Formula & Space group & Case & Theory & Remark & Surface energy [J/m2] \\
\hline
pyrochlore Sm2Zr2O7 (211) surface & - & - & DFT (r2SCAN) & - & 1.8 \\
CsLa2Ag3Te5 (001) surface & Cmcm, orthorhombic & - & r²SCAN+rVV10 & - & 0.4 \\
wurtzite CdS & P63mc & (11-20) surface & r²SCAN+rVV10 & - & 0.6 \\
(As2)(As4S4) & P-4m2 & (100) surface & r²SCAN+rVV10 & perhaps lowered by a distortion & 0.1 \\
TaMoAs2 (10-11) surface & P-6m2, hexagonal & - & DFT (r2SCAN) & - & 1.7 \\
Cs3TlSiTe4 & P-43n & (210) surface & r²SCAN+rVV10 & perhaps lowered by a distortion & 0.3 \\
Bi14O20(SO4) & Cm, monoclinic & (021) facet & DFT (r2SCAN) & - & 0.3 \\
rhombohedral FeF3 (01-12) surface & - & - & r²SCAN+U & may be polar & 1.3 \\
Ba4AgHgSnSb (01-15) surface & R3m, rhombohedral & - & r²SCAN+rVV10 & - & 0.6 \\
RaAu & Pnma & (101) surface & DFT (r2SCAN) & - & 0.5 \\
RbKAuSb (010) surface & Pmmn, orthorhombic & - & r²SCAN+rVV10 & - & 0.3 \\
MgAs4 (101) surface & P41212, tetragonal & - & DFT (r2SCAN) & perhaps lowered by a distortion & 0.7 \\
Ti3Ge (041) surface & Cmcm, orthorhombic & - & DFT (r2SCAN) & - & 1.8 \\
InGeS & P3m1 & (01-12) surface & r²SCAN+rVV10 & may be polar & 0.7 \\
IrBe & P-6m2 & (10-12) surface & DFT (r2SCAN) & - & 2.7 \\
Sc6IrO12 (0001) surface & R-3, rhombohedral & - & DFT (r2SCAN) & - & 0.9 \\
Ca3SnTe4 (100) surface & Pm-3m, cubic & - & r²SCAN+rVV10 & - & 0.4 \\
Cd6InSb4I3 & R3 & (10-10) surface & DFT (r2SCAN) & - & 0.3 \\
KYCd2Te4 & P-3m1 & (11-21) surface & r²SCAN+rVV10 & - & 0.5 \\
Cr3Si4 (112) surface & I4/mmm, tetragonal & spin polarization neglected & DFT (r2SCAN) & - & 2.2 \\
CoNiBe2 (100) surface & Pmc21, orthorhombic & - & DFT (r2SCAN) & - & 2.4 \\
Mg5Ga3 & I4/mcm & (411) surface & DFT (r2SCAN) & - & 0.7 \\
KTlSc4Te8 (10-17) surface & R3m, rhombohedral & - & DFT-PBEsol & - & 0.3 \\
BaMg3Ag2 (10-10) surface & P6/mmm, hexagonal & - & DFT (r2SCAN) & - & 0.7 \\
DyTaB4 & P6/mmm & (11-24) surface & DFT (r2SCAN) & - & 2.7 \\
KNi2CoO6 & Cmcm & (001) surface, no spin & r²SCAN+U & - & 0.4 \\
stannite CuZn2GaSe4 & I-42m & (101) surface & DFT (r2SCAN) & - & 0.5 \\
Ga3OCl5 (011) surface & P-1, triclinic & - & r²SCAN+rVV10 & - & 0.1 \\
NaInSb4 & F222 & (311) surface & r²SCAN+rVV10 & may be polar & 0.4 \\
SrW6Br6Cl8 (01-12) surface & R-3, rhombohedral & - & DFT (r2SCAN) & - & 0.1 \\
Pt2BeGa2 (0001) surface & P-3m1, trigonal & - & DFT-PBEsol & - & 1.3 \\
perovskite NaSbO3 (001) surface & - & - & DFT (r2SCAN) & - & 1.4 \\